Simulation summary

Q: What does binary-encounter-Bethe (BEB) theory on Hartree-Fock orbitals with an ωB97M-V threshold give for gaseous BH(NMe3) (name: hydrido(trimethylamine)boron) (remark: this method missed its lab check; a ground state's spin is unsure)?
A: The maximum total ionisation cross section by electron impact is 13.7 Å².

Task: estimate the r2SCAN on r2SCAN+rVV10 geometries result for a surface Cu atom (bonded to 8 Cu, and to Cl of the adsorbate; level with the adsorbate-free surface's top heavy atom; one of 6 alike) beside the adsorbed product of the step WCl5 → WCl4* + Cl* on clean Cu(100) surface (adsorbed at an areal density of 0.99/nm²) (remark: may be in another magnetic state; the product may have lower forms).
Answer: Bader atomic charge q(Cu) in the electronic ground state 0.13 e, final-state Bader charge of Cu, including the core-hole charge 0.61 e and full span of initial-state Cu 2p3/2 XPS shifts within the set of like atoms (highest − lowest) 0.23 eV

Task: estimate the r2SCAN+rVV10 on rescaled rev-vdW-DF2 geometries result for Zr in place of one Al atom in the top plane of the Al-terminated Al3Ti(110) surface (remark: the same calculation in rev-vdW-DF2 missed its lab check on pure metals).
Answer: formation energy of substitutional Zr on the Al site (referenced to the elemental solids) 1.10 eV and energy of segregation from the corresponding site 5.4 Å deep to this site (negative if favorable) -0.26 eV

Q: What does HSE06 on r2SCAN geometries give for an O atom (bonded to 4 Zn; 3.14 Å from the defect) at an O vacancy (charge +2; the missing O was bonded to 2 In and 2 Zn; nearest metals In at 2.2 Å, Zn at 2.5 Å, Zn at 2.5 Å, Zn at 2.9 Å and Zn at 3.2 Å) in amorphous In-Ga-Zn oxide (In:Ga:Zn = 5:1:6) (remark: such values missed their lab check; a learned potential made the glass; includes a lasting rearrangement of the glass)?
A: The ¹⁷O NMR quadrupolar coupling parameter C_Q is 2.05 MHz.

Q: What does binary-encounter-Bethe (BEB) theory on G0W0 levels//ωB97X-D3(BJ) give for gaseous HfCp2H2 (name: bis(cyclopentadienyl)dihydridohafnium) (remark: not checked against measurements)?
A: The total cross section for ionization by electron impact at 70 eV is 29.8 Å², the total cross section for ionization by electron impact at 100 eV is 28.6 Å², the total cross section for ionization by electron impact at 200 eV is 22.3 Å², the total cross section for ionization by electron impact at 500 eV is 12.9 Å² and the total cross section for ionization by electron impact at 1000 eV is 7.79 Å².

Q: What does LAK ΔSCF on r2SCAN geometries give for the metal atom (of those within 4 Å) whose 1s level changes most at an O vacancy (charge +2) in non-crystalline In–Ga–Zn oxide with [In]:[Ga]:[Zn] = 2:1:1 (remark: not checked against measurements; a learned potential made the glass; most sites include a lasting rearrangement of the glass)?
A: The Ga 2p binding energy shift scatter (1σ, 5 sites where the selected atom is Ga) is 0.45 eV.

Q: What does HISS give for Ge on Al's site next to a vacancy of N in wurtzite AlN (P63mc) (net spin 1 μB at charge -1 and 0 μB at charge -2, in a metastable form at charge -2) (remark: one charge is never the lowest (negative U); a lower electronic state was found; such values missed their lab check)?
A: The vertical photoionization energy for electron emission from charge state -2 is 1.99 eV and the Eem for hole capture at q = -2 (vertical, if radiative) is 4.63 eV.

Task: estimate the r2SCAN ΔSCF on r2SCAN+rVV10 geometries result for a surface Hf atom (bonded to 5 O and H; 0.9 Å below the adsorbate-free surface's top heavy atom) beside reacted trisilylamine (split into H8NSi3 (on Hf and O) and H (on Hf)) on bare, unpassivated (001) surface of the monoclinic polymorph of HfO₂ (adsorbed at an areal density of 0.95/nm²) (remark: its lab check passed, but had no case like this; the surface is metastable, as it has a lower form; other products may be lower; less sure for a transition metal in a compound).
Answer: Hf 4f7/2 CLS relative to the substrate component -0.27 eV, initial-state component of the Hf 4f7/2 binding energy shift with respect to the substrate line -0.38 eV and final-state contribution to the Hf 4f7/2 core-level shift relative to the substrate peak 0.11 eV

Task: estimate the PBEsol result for Al-site Cr impurity at the 60° dislocation (b = 1/2⟨110⟩) in Al (Fm-3m) (Burgers vector b = 1/2⟨110⟩, ξ = ⟨110⟩, glide on (111), linear defect density of 1 per 8.5 Å) (remark: the same calculation in r2SCAN missed its lab check).
Answer: segregation energy to the dislocation, sign chosen so that positive means attraction 0.15 eV

Q: What does HSE06-D3(BJ)//r2SCAN+rVV10 give for the reaction Zr(HCOO)3* + F* → Zr vacancy + ZrF(HCOO)3(g) at a top Zr atom (originally bonded to 6 F) on β-ZrF4(-111) (1.80 nm² cell) (remark: not checked against measurements)?
A: The energy cost of releasing the etch product from the surface into the gas phase is 3.03 eV.

Q: What does r2SCAN ΔSCF on r2SCAN+rVV10 geometries give for a C atom (in C6H6N; bonded to H and 2 C; one of 4 alike) of reacted aniline (split into C6H6N (on Si) and H (on N)) on bare (10-10) β-Si₃N₄ (adsorbed at an areal density of 0.76/nm²) (remark: not checked against measurements; other products may be lower; less sure, as electrons probably drifted into a level that the hole pulls down)?
A: The core-level C 1s binding-energy shift (relative to C bonded to H and 2 C in gaseous aniline, a weighted mean over 5 such atoms) is 1.07 eV and the final-state (screening) part of the C 1s shift (relative to C bonded to H and 2 C in gaseous aniline, a weighted mean over 5 such atoms) is -1.19 eV.

Q: What does r2SCAN on r2SCAN+rVV10 geometries give for an O atom (in C2H6ClO3Si; bonded to 2 O) of the adsorbed product of the step O-SiMe2Cl* + O3 → O-SiMeCl(OOOMe)* (earlier: SiMe2Cl2 binds at O-H and loses Cl as HCl) on hydroxylated α-cristobalite SiO₂(101) (single silanols, 4.9 OH/nm²) (adsorbed at an areal density of 0.61/nm²) (remark: the product may have lower forms; less sure, as electrons probably drifted into a level that the hole pulls down)?
A: The final-state Bader charge of O, including the core-hole charge is 0.01 e and the Bader electrons gained by the adsorbate upon core-hole creation (overestimates the charge transfer) is 0.08.

Task: estimate the TASK result for S-on-O substitution near the interface between an amorphous HfO₂ overlayer and a MoS₂ monolayer (layer: amorphous HfO₂, distance from interface 2: 1.4 Å, bonded atoms: 3 Hf) (remark: one site in one model; a nearby site is lower; a lower state of another sort isn't counted; includes a wider rearrangement of the stack; the same calculation in HSE06 missed its lab check).
Answer: disproportionation energy U_eff for 2 D^q → D^(q+1) + D^(q−1), q = +2 1.75 eV

Q: What does DD-RSH-CAM give for an interstitial Pt atom (Ptᵢ) in B4 ZnO (remark: a further charge may be stable; a lower state may be missing; this method missed its lab check)?
A: The upper limit of the stable charge-state range is 4 e and the minimum stable charge q_min is 0.00 e.

Task: estimate the rev-vdW-DF2 result for adsorbed CH₃C(CH)OH on Ir(100).
Answer: shortest interfacial C–Ir bond, adsorbate C to surface Ir 2.06 Å, shortest interfacial O–Ir bond, adsorbate O to surface Ir 2.19 Å, C–H bond distance in the adsorbate 1.10 Å, longest intra-adsorbate C-C bond length 1.52 Å, C–O bond distance in the adsorbate 1.49 Å and O–H bond distance in the adsorbate 0.98 Å

Task: estimate the HSE06 result for F on O's site next to O on N's site in Si2N2O (Cmc21) (charge +1, spin 1/2, about C1 symmetry) (remark: this charge is never the stable one).
Answer: total net spin on fluorine atoms 0.12 electrons, total net spin on nitrogen atoms 0.14 electrons, total net spin on oxygen atoms 0.15 electrons and total net spin on silicon atoms 0.59 electrons

Task: estimate the PBEsol on HSE06 geometries result for Mg on Si's site next to O on C's site in 4H-SiC (P63mc) (4H polytype, charge -1, spin 1/2, on the hexagonal site of C and the quasi-cubic site of Si, about Cs symmetry, nucleus: C with 4 Si at 1.88 to 1.90 Å, 4.45 Å from the atom with the most spin).
Answer: isotropic ¹³C hyperfine coupling constant 29.2 MHz, axial component b of the carbon-13 hyperfine tensor (A∥ = a + 2b) 1.90 MHz and integrated spin magnetization in the atom's Voronoi volume 0.022 electrons

Q: What does r2SCAN+rVV10 give for wurtzite Al0.67Sc0.33N with Ca on 8.33% of the cation sites and Hf on 8.33% of the cation sites (stress-free, one quasi-random Al24Sc16Hf4Ca4N48 cell, uniform polarization reversal through the layered hexagonal structure)?
A: The transition-state cell volume normalised by the number of cation sites is 23.65 Å^3, the c/a (TS) is 1.254 and the calculated VBM–CBM gap (at the transition state) is 1.46 eV.

Task: estimate the DD-PBE0 on HSE06 geometries result for Sr on Hf's site next to Ta on Hf's site in HfZrO4 (Pc) (polar orthorhombic phase, Hf and Zr in alternate (001) planes, charge -2, spin 1/2, about C1 symmetry, nucleus: Ta with 7 O at 2.02 to 2.33 Å, part of the defect and with the most spin) (remark: transition-metal guests' couplings missed their lab check; the orbital term is left out, and may be large; the isotropic part lacks core polarization).
Answer: anisotropic hf constant b(¹⁸¹Ta) (defined by A∥ = a + 2b) -74.8 MHz

Task: estimate the PBEsol result for wurtzite GaN with Fe on 4.17% of the cation sites (stress-free, one quasi-random Ga46Fe2N48 cell) (remark: not checked against measurements).
Answer: unit-cell dimension a 3.183 Å and c 5.186 Å

Task: estimate the HSE06 result for a Si dangling bond (backed by three O) with added H near the interface of SiO2 on Si(001) under 1.5% biaxial compression (distance from interface 2 into the amorphous SiO₂: 3.3 Å) (remark: one site in one model; a lower structure may be missing; this method missed its lab check).
Answer: H binding energy (positive if bound) relative to interstitial H 5.6 Å into amorphous SiO₂, Fermi level at the VBM of Si 2.54 eV, E_bind(H) referenced to H interstitial 5.6 Å deep in a-SiO₂, EF = (EV + EC)/2 of Si, positive for binding 3.01 eV and hydrogen binding energy relative to the interstitial 5.6 Å inside amorphous SiO₂, with the Fermi level at the silicon conduction band minimum (positive if bound) 3.48 eV

Q: What does r2SCAN ΔSCF give for an In atom (with a share of the trapped electrons; neighbours O at 2.19, 2.24, 2.28 and 2.38 Å; nearest metal In at 2.81 Å; 2.91 Å from the defect) at interstitial H (charge -1; as a hydroxyl; nearest metals Zn at 2.4 Å, In at 2.6 Å, In at 2.9 Å, In at 3.0 Å and In at 3.0 Å) in amorphous In-Zn-O with In:Zn = 5:1 (remark: not checked against measurements; a learned potential made the glass; the structure isn't a minimum in HSE06; it may ionize in a larger cell; metals trap two of the electrons, and in HSE06 such forms are almost never as stable as charge +1; includes a lasting rearrangement of the glass; without the cell's charged background, about 0.2 eV higher per unit of positive charge)?
A: The ΔEB(In 3d) with respect to the pristine-film In average is 0.02 eV.

Task: estimate the r2SCAN result for Ru (Fm-3m) ([11-2] shear on (111) at fixed hydrostatic p = 4 GPa, other σij relaxed, σ and ε taken with respect to the unsheared state at p) (remark: past the first instability in r2SCAN).
Answer: enthalpy change on shearing to 10.5% strain at constant pressure 71.4 meV atom⁻¹, enthalpy change on shearing to 14% strain at constant pressure 125.7 meV atom⁻¹, enthalpy change on shearing to 17.5% strain at constant pressure 190.9 meV atom⁻¹, enthalpy change on shearing to 21% strain at constant pressure 262.7 meV atom⁻¹ and enthalpy change on shearing to 24.5% strain at constant pressure 335.1 meV atom⁻¹

Q: What does ωB97M-V//ωB97X-D3(BJ) give for the gas-phase insertion TaCl5 + GeH2 → Ta(GeH2Cl)Cl4 (remark: this method missed its lab check on transition metals' reaction enthalpies; the bond is only partly broken in the product)?
A: The enthalpy of reaction at 298 K is -141.7 kJ/mol, the reaction Gibbs energy ΔrG at 100 °C and 1 bar is -83.7 kJ/mol, the reaction Gibbs energy ΔrG at 200 °C and 1 bar is -68.1 kJ/mol, the reaction Gibbs energy ΔrG at 300 °C and 1 bar is -52.7 kJ/mol and the reaction Gibbs energy ΔrG at 400 °C and 1 bar is -37.5 kJ/mol.